Computed values

When Ca2IrGaO6 in C2/m is calculated with r²SCAN, the shortest Ir–X distance (X in the first shell) is 1.971 angstrom and the longest Ir–X distance (X = first-shell neighbor) is 1.984 angstrom.
We ran GGA-PBEsol on IrPt2PdSi4 in Pm, no. 6 and found that its shortest Ir–X distance (X in the first shell) is 2.402 angstrom and its longest Ir–X distance (X = first-shell neighbor) is 2.921 angstrom.